Computed values

crystal & space group & case & theory & remark & surface energy [J/m2] \\
\hline
trigonal BaCa$_2$Se$_3$(10$\bar{1}$2) & P$\bar{3}$m1 & terminated by BaCa$_2$Se$_3$ over BaCa$_2$Se$_3$ & r²SCAN+rVV10 & - & 0.49 \\
tetragonal Ti$_2$Rh(001) & I4/mmm & terminated by half a layer of Rh over Ti & r²SCAN & - & 2.36 \\
NiGa5 & I4/mcm & (101) surface, ending in half a plane of Ga over Ga & r²SCAN & - & 0.89 \\
ScMn6Sn6 & P6/mmm & (10-11) surface, ending in 2 Sn over 3 Mn & r²SCAN & - & 0.95 \\
Bi2O2Se & C2/c & (11-1) surface, ending in Se over BiO & r²SCAN+rVV10 & - & 0.45 \\
FeSO4 & Pnma & (011) surface, ending in half a plane of FeO2 over O & r²SCAN+U & - & 0.55 \\
Mg2Cu & Fddd & (001) surface, ending in half a plane of Mg over Mg & r²SCAN & - & 1.09 \\
monoclinic C$_5$H$_6$O$_6$U(011) & P2$_1$/c & terminated by O over half a layer of O and H & r²SCAN+rVV10 & - & 0.50 \\
orthorhombic Sr$_2$CeO$_4$(100) & Pbam & terminated by O over O and Sr & r²SCAN & - & 1.22 \\
rock-salt SrO & Fm-3m & (210) surface, ending in SrO over SrO & r²SCAN & - & 0.99 \\
SmRu2Ge2 & I4/mmm & (101) surface, ending in half a plane of Sm over Ru & r²SCAN & - & 2.07 \\
tetragonal Ba$_3$V$_2$O$_7$(001) & I4/mmm & terminated by BaO over VO$_2$ & r²SCAN+U & The ionisation energy lies outside the usual range, so it may be wrong & 0.32 \\